First-principles data

Crystal & Space group & System & Functional & Result \\
\hline
zinc-blende BP & F-43m & +3% uniaxial strain along [111], other dimensions held & DFT (PBE) & lowest optical-branch frequency at the BZ center (negative for an imaginary mode) 751.8 cm^-1 \\
WTiSi$_2$ & #187 & - & DFT (PBEsol) & lowest optical-branch frequency at the BZ center (negative for an imaginary mode) 161.8 cm^-1 \\
Al2Mo & P-3m1 & - & SevenNet-l3i5 (machine-learned potential) & lowest optical-branch frequency at the BZ center (negative for an imaginary mode) 38.16 cm^-1 \\
Ti2AgCu3Al2 & Pm & - & PET-OMat-S (machine-learned potential) & lowest optical-branch frequency at the BZ center (negative for an imaginary mode) 73.41 cm^-1 \\
Li3ScAs2Mo2O14 & P-1 & - & MACE-MPA-0 (machine-learned potential) & lowest optical-branch frequency at the BZ center (negative for an imaginary mode) 72.43 cm^-1 \\
GaSb & - & biaxial ε$_∥$ = -3%, (111) plane & DFT (PBE) & lowest optical-branch frequency at the BZ center (negative for an imaginary mode) 218.4 cm^-1 \\
YSc2InN4 & R-3m & - & DFT (PBEsol) & lowest optical-branch frequency at the BZ center (negative for an imaginary mode) 95.83 cm^-1; one-third of the trace of the high-frequency dielectric tensor 10.19; directionally averaged long-wavelength refractive index 3.192 \\
PtNi3Ge4 & Pm & - & PET-OMat-S (machine-learned potential) & lowest optical-branch frequency at the BZ center (negative for an imaginary mode) 79.10 cm^-1 \\
MoSeTe & #160 & biaxial ε$_∥$ = +1.2%, (0001) plane & DFT-LDA & lowest optical-branch frequency at the BZ center (negative for an imaginary mode) 140.4 cm^-1 \\
Zr$_6$C$_5$N & #164 & - & SevenNet-0 (machine-learned potential) & lowest optical-branch frequency at the BZ center (negative for an imaginary mode) 81.97 cm^-1 \\
Zn3S2Se & P3m1 & +2.4% biaxial strain in the (11-20) plane & DFT (PBE) & lowest optical-branch frequency at the BZ center (negative for an imaginary mode) 55.92 cm^-1 \\
Sn5Ge3Si2 & Cm & - & GFN1-xTB (tight binding) & lowest optical-branch frequency at the BZ center (negative for an imaginary mode) 33.48 cm^-1 \\
CdHgSeTe & P3m1 & - & SevenNet-0 (machine-learned potential) & lowest optical-branch frequency at the BZ center (negative for an imaginary mode) 23.96 cm^-1 \\
Si5Ge7 & P3 & - & PET-OMAD-S (machine-learned potential) & lowest optical-branch frequency at the BZ center (negative for an imaginary mode) 66.79 cm^-1 \\
hexagonal close-packed Ti & - & - & DFT (PBE) & lowest optical-branch frequency at the BZ center (negative for an imaginary mode) 125.8 cm^-1 \\
VCu$_2$Ge & #123 & - & SevenNet-l3i5 (machine-learned potential) & lowest optical-branch frequency at the BZ center (negative for an imaginary mode) 105.3 cm^-1 \\